{"compound": "wolfram (W)", "space_group": "Im-3m", "system": "I randomly substituted for W, concentration of 3.0 per 100 host sites", "method": "PBEsol", "shortest distance from I to the nearest I [Å]": 3.02, "shortest distance from I to the nearest W [Å]": 2.63, "shortest distance from W to the nearest W [Å]": 2.63}